DFT results

Compound, Space group, Case, Method, Remark, Result, lab value
rhombohedral lead zinc sulfide (PbZn6S7), "R3m, rhombohedral", in the unit cell of CdZn6S7, DFT-HSE06, -, theoretical smallest direct gap 1.944 eV, -
trigonal intermetallic Co2Ga3, "P-3m1, trigonal", uniaxial [0001] strain of +1%, DFT-r2SCAN, -, lattice parameter a 3.980 Å; lattice parameter c 4.891 Å; volumetric mass density 8.094 g/cc; average nearest-neighbor distance 2.415 Å; shortest bond length from Ga to its first coordination sphere 2.396 Å; longest center-to-vertex distance in the Ga coordination polyhedron 2.899 Å, -
trigonal ytterbium cadmium phosphide (YbCd2P2), "P-3m1, trigonal", -, DFT-r2SCAN, without LO-TO splitting, highest Γ-point phonon frequency 252 cm^-1, -
tetragonal intermetallic FePd4Ni4, "I4/mmm, tetragonal", biaxially strained by +3% in the (110) plane, BEEF-vdW, -, DOS near EF (about ±0.2 eV) 1.056 states/eV per atom; electron spin polarization in an energy window around EF -72.19 %; maximum site-projected spin moment 3.163 μB, -
Ni3GeTe4, I-42m, -, DFT-r2SCAN, -, volumetric mass density 6.472 g/cc; average nearest-neighbor distance 2.485 Å; lattice parameter a 5.798 Å; lattice parameter c 11.59 Å; mean Ni-site bond distance (CN = 4) 2.459 Å, -
Ca3Mn2N4, C2/m, spins alternating (010) planes, DFT-r2SCAN, -, DOS near EF (about ±0.4 eV) 0.407 states/eV per atom; maximum site-projected spin moment 2.409 μB, -
triclinic vanadium molybdenum selenide (V2MoSe6), "P1, triclinic", P1 site ordering, DFT (LDA), doubtful: it includes the strain energy of another functional's geometry, ΔE relative to the C2/m configuration 8.805 meV per atom, -
tetragonal yttrium scandium indium nitride (YScIn2N4), "I-4m2, tetragonal", -, DFT-r2SCAN, -, electron band mass 0.21 m₀, -
famatinite-type Cu3AsSe4, -, biaxially strained by +0.5% in the (110) plane, DFT-r2SCAN, -, theoretical E_gap 0.00 eV, unstrained Cu3AsSe4 (I-42m): band gap = 0.88 eV (298 K)
orthorhombic intermetallic Mn2Fe4CoNi5, "Pmm2, orthorhombic", uniaxial [010] strain of +0.5%, MEAM (force field), -, strain energy Es 0.149 meV per atom; uniaxial stress (tension positive) 0.838 GPa, -
cubic intermetallic Co6PtPd, "Fm-3m, cubic", -, WC, -, DOS near EF (about ±0.2 eV) 1.143 states/eV per atom; electron spin polarization in an energy window around EF -72.94 %; maximum site-projected spin moment 1.736 μB, -
trigonal chromium titanium selenide (Cr4TiSe8), "P-3m1, trigonal", -, SevenNet-l3i5 (machine-learned potential), -, elastic stiffness coefficient c44 31.16 GPa; polycrystalline Poisson's ratio ν (Hill average) 0.252; longitudinal acoustic velocity (polycrystalline average) 3.955 km/s; S-wave velocity of the polycrystalline material 2.277 km/s; Debye temperature from elastic wave velocities 274.2 K, -
orthorhombic intermetallic AuCuAgSn, "Ama2, orthorhombic", -, DFT-PBEsol, -, DOS near EF (about ±0.2 eV) 0.271 states/eV per atom, -
Cs2NaYbCl6, Fm-3m, -, HSE06+BSE, -, Eb (lowest direct exciton) 1.624 eV; first bright exciton energy EX 5.602 eV; refractive index at λ = 589 nm from the Bethe–Salpeter equation 1.815, -
orthorhombic cadmium cobalt fluoride (CdCoF5), "Immm, orthorhombic", FM ordering, DFT-r2SCAN, -, maximum site-projected spin moment 3.264 μB, -
SnPt4S3Se7, P3m1, -2.25% biaxial strain in the (0001) plane, HSE06+D3, -, theoretical E_gap 1.01 eV, -
cubic NiSeTe, "P2_13, cubic", external pressure of 2.5 GPa, DFT-PBEsol, -, atomic volume 18.2 Å^3/atom, -
orthorhombic SnClI, "Pnma, orthorhombic", "ε = +1% along [010], all other strain components zero", r²SCAN+rVV10, -, average nearest-neighbor distance 2.770 Å; shortest bond length from Sn to its first coordination sphere 2.613 Å; longest center-to-vertex distance in the Sn coordination polyhedron 3.082 Å, -
rhombohedral CsHgAs3O6, "R3, rhombohedral", -, DFT-r2SCAN, -, theoretical smallest direct gap 2.200 eV, -
monoclinic C2H6Cl2SO, "P2_1, monoclinic", -, HSE06+D3, -, mean O-site bond distance (CN = 3) 2.125 Å, -
triclinic C11H8BrN3O, "P-1, triclinic", external pressure of 4 GPa, MN15-L, -, theoretical E_gap 2.39 eV, -
PdHg2Zn2, R-3m, -, DFT-r2SCAN, -, DOS near EF (about ±0.2 eV) 0.272 states/eV per atom, -
Fe6GaTl, P4/mmm, -1.5% biaxial strain in the (001) plane, DFT (LDA), -, theoretical E_gap 0.00 eV, -
monoclinic silver bromide (AgBr4), "C2/m, monoclinic", -, SCAN+rVV10, doubtful: it includes the strain energy of another functional's geometry, formation enthalpy -0.33 eV atom⁻¹, -
tetragonal intermetallic V3Rh2Pt, "P4/mmm, tetragonal", -, AM05, -, atomic volume 13.3 Å^3/atom, -
tetragonal Fe3GeO4, "I-42m, tetragonal", external pressure of 1.5 GPa, DFT-r2SCAN, not the ground state, lattice parameter a 4.599 Å; lattice parameter c 9.563 Å; volumetric mass density 4.994 g/cc; average nearest-neighbor distance 1.987 Å; shortest bond length from O to its first coordination sphere 1.947 Å; longest center-to-vertex distance in the O coordination polyhedron 2.248 Å, -
orthorhombic intermetallic MnFe8Pd3, "Pmmm, orthorhombic", -, MS1, -, formation enthalpy -0.04 eV atom⁻¹, -
triclinic IBr3, "P-1, triclinic", -, HSE06+D3, -, theoretical E_gap 2.29 eV, -
trigonal intermetallic CuAuNiSn2, "P3m1, trigonal", -, AM05, -, atomic volume 17.3 Å^3/atom, -
monoclinic CdAl4SbAs3Se, "Pm, monoclinic", -, PET-OMat-S (machine-learned potential), -, atomic volume 25.9 Å^3/atom, -
Ba2GeTe3, P-3m1, -, PET-OMat-S (machine-learned potential), -, bulk modulus B 33 GPa, -
ReMoS2Se2, R3m, -, DFT (LDA), -, DOS near EF (about ±0.2 eV) 0.659 states/eV per atom, -